Crystal	Symmetry	Functional	Result
TaNiGa	F-43m	r2SCAN	αV/3 at 300 K (r2SCAN, full QHA) 7.0 ×10⁻⁶ K⁻¹; proportion of the positive part of the thermal expansion coefficient α at 300 K cancelled by phonons with Grüneisen parameter γ < 0, from the r2SCAN functional 0.00 %
Sr6Mg23Cd	Fm-3m	r2SCAN	αV/3 at 300 K (r2SCAN, full QHA) 20.0 ×10⁻⁶ K⁻¹; proportion of the positive part of the thermal expansion coefficient α at 300 K cancelled by phonons with Grüneisen parameter γ < 0, from the r2SCAN functional 9 %; isochoric thermal pressure coefficient with all vibrational modes fully excited (r2SCAN) 1.67 MPa/K
TiNb3O6	R-3	r2SCAN	αV/3 at 300 K (r2SCAN, full QHA) 5.1 ×10⁻⁶ K⁻¹; proportion of the positive part of the thermal expansion coefficient α at 300 K cancelled by phonons with Grüneisen parameter γ < 0, from the r2SCAN functional 1 %
KC4	Immm	r2SCAN+rVV10	αV/3 at 300 K (r2SCAN, full QHA) 19.0 ×10⁻⁶ K⁻¹; proportion of the positive part of the thermal expansion coefficient α at 300 K cancelled by phonons with Grüneisen parameter γ < 0, from the r2SCAN functional 1 %; Eα² at 300 K (Young's modulus E, mean linear CTE α from dispersion-corrected r2SCAN) 31.4 J/(m³ K²)